Simulation summary

bare W(110), surface W atom (bonded to 10 W, and to C of the adsorbate; level with the adsorbate-free surface's top heavy atom; one of 2 alike) beside reacted AlMe3 (split into CH3Al (on W) and 2 × CH3 (on W)), coverage 0.88 per nm² by RPBE ΔSCF on r2SCAN+rVV10 geometries (remark: its lab check passed, but had no case like this; other products may be lower) => W 4f7/2 core-level binding energy relative to EF (calibrated against one experimental peak) 31.21 eV, W 4f7/2 chemical shift referenced to the substrate's own W 4f7/2 line -0.18 eV